First-principles data

* 1L-ZrOI2 in the NbOI2-type phase, after relaxation of an initially polar structure: GGA-PBEsol (remark: not checked against measurements; it has no polar well) repeat distance along the metal-oxygen chains 3.973 angstrom, lattice parameter along the halide-bridged direction 8.175 angstrom, out-of-plane distance Δz between the two surface atomic planes 4.17 angstrom, dimerization of the metal atoms, long minus short metal–metal separation across the halogen bridges 0.000 angstrom